Simulation summary

Crystal & Symmetry & System & Method & Result \\
\hline
NiCu2O4 & I41/a & - & DFT-r2SCAN & formation energy -0.69 eV/atom \\
PdPtSbBi & P3m1, #156 & - & DFT-PBE & DOS within ~0.2 eV of EF 0.555 states/eV per atom; mean carrier speed at the Fermi energy 7.007 10⁵ m/s \\
Sb2Se2Te & - & 2D form, in-plane εxx = εyy = +2.25% & revPBE+SOC & harmonic average of the effective mass of holes over crystal directions 0.500 m_0 \\
rock salt lanthanum monoantimonide & - & - & DFT-PBEsol & second-order elastic constant C44 17.99 GPa \\
LuB3O6 & C2, #5 & - & DFT-PBE & formation energy -2.71 eV/atom \\
Si3CGe2 & Cm, #8 & biaxial ε∥ = -1%, (010) plane & DFT-PBEsol & volume 16.9 Å³/atom \\
intermetallic AuCu5Sn6 & P-3m1, #164 & [0001] axis strained by +1.5%, remaining dimensions unchanged & optB86b-vdW & DOS within ~0.4 eV of EF 0.335 states/eV per atom \\
SnSi6C7 & R3m, #160 & +3% strain applied along the [11-20] axis & DFT-r2SCAN & computed band gap Eg 0.72 eV \\